DFT results

We ran MACE-MPA-0 (machine-learned potential) on Sr<sub>3</sub>CaS<sub>3</sub>O [P4/mmm] (remark: doubtful: the cell and its end members may not have kept one structure) and found that its energy of mixing ΔE<sub>mix</sub> (reference states: Sr<sub>3</sub>CaO<sub>4</sub> and Sr<sub>3</sub>CaS<sub>4</sub>, both in space group Pm-3m) is 156.4 meV/atom.
We ran MACE-MPA-0 (machine-learned potential) on Sr<sub>3</sub>CaSO<sub>3</sub> [Pm-3m] (remark: doubtful: the cell and its end members may not have kept one structure) and found that its energy of mixing ΔE<sub>mix</sub> (reference states: Sr<sub>3</sub>CaO<sub>4</sub> and Sr<sub>3</sub>CaS<sub>4</sub>, both in space group Pm-3m) is 245.9 meV/atom.